Within G0W0 with spin-orbit coupling, MgGa2Te4 [I-4, No. 82] is found to have a computed energy gap of 2.32 eV.

Within HSE06, MgHgS2 [I-42d] is found to have a computed energy gap of 2.30 eV.

Within r2SCAN+rVV10, orthorhombic perovskite barium hafnium sulfide is found to have a computed energy gap of 1.53 eV.

Within HSE06, HgZn3Te4 [I-42m] is found to have a computed energy gap of 1.56 eV.

Within HSE06, Cs2Pt(IO3)6 [R-3, No. 148] is found to have a computed energy gap of 4.04 eV.

Sc15CoGe32 [Cm, No. 8] was studied in r²SCAN, where its computed energy gap equals 0.00 eV.

CaAu2P4 [Fddd] was studied in QSGW, where its computed energy gap equals 0.62 eV.

GaAl2Te3 [C2/m, No. 12] was studied in r2SCAN+rVV10, where its computed energy gap equals 1.62 eV.